compound	space group	case	theory	remark	result
NaAuTe	Cmcm	on the lattice of CuAuTe	PBEsol	doubtful	density of states within about 0.2 eV of the Fermi energy 0.304 states/eV per atom
Zr4Al3	P6/mmm	+2.4% biaxial strain in the (0001) plane	PBEsol	-	density of states within about 0.2 eV of the Fermi energy 0.505 states/eV per atom; E_strain 16.55 meV atom⁻¹; ⟨σ∥⟩ (tension positive) 5.436 GPa
LiGe2C4	Amm2	-	PBEsol	-	density of states within about 0.2 eV of the Fermi energy 0.306 states/eV per atom
ordered W0.5Mo0.5N	Pmm2	+3% biaxial strain in the (001) plane, other dimensions held	PBEsol	-	density of states within about 0.2 eV of the Fermi energy 0.544 states/eV per atom; ⟨vF⟩ 5.160 10⁵ m/s; E_strain 49.74 meV atom⁻¹; ⟨σ∥⟩ (tension positive) 24.91 GPa
ordered PdSe0.5Te0.5	P-6m2	+2% biaxial strain in the (11-20) plane	PBEsol+SOC	-	density of states within about 0.2 eV of the Fermi energy 0.537 states/eV per atom
L10 NiZn	-	+1% uniaxial strain along [110]	PBEsol	-	density of states within about 0.2 eV of the Fermi energy 0.317 states/eV per atom
Ge2VSbTe5	P3m1	-	LDA	-	density of states within about 0.2 eV of the Fermi energy 0.462 states/eV per atom; degree of spin polarisation around EF 92.48 %; maximum site-projected spin moment 2.024 μ_B
PtNiGeSi	P2_1/m	+1.5% uniaxial strain along [010]	AM05	-	density of states within about 0.2 eV of the Fermi energy 0.366 states/eV per atom; E_strain 1.125 meV atom⁻¹; uniaxial stress σ (positive in tension) 1.480 GPa